| Formula | Space group | Method | Remark | Formation enthalpy [eV atom⁻¹] |
|---|---|---|---|---|
| CoPt<sub>3</sub> | No. 166 | mBEEF | doubtful: it includes the strain energy of another functional's geometry | -0.11 |
| Ca<sub>3</sub>ZrPd<sub>4</sub> | No. 123 | HSE06 | doubtful: it includes the strain energy of another functional's geometry | -0.76 |
| Ti5Rh4Pt | P4/mmm | r²SCAN | - | -0.82 |
| Co<sub>6</sub>CuAg | No. 25 | LDA | doubtful: it includes the strain energy of another functional's geometry | 0.28 |
| ordered Cd<sub>0.6</sub>Hg<sub>0.4</sub>S<sub>0.2</sub>Te<sub>0.8</sub> | No. 1 | HSE06 | - | -0.48 |
| CaIr<sub>2</sub>B<sub>2</sub> | No. 70 | HSE06 | doubtful: it includes the strain energy of another functional's geometry | -0.77 |
| Cs2InBiI6 | R3 | PBEsol | - | -1.10 |
| YHf2N3 | P-3m1 | r²SCAN+SOC | - | -1.94 |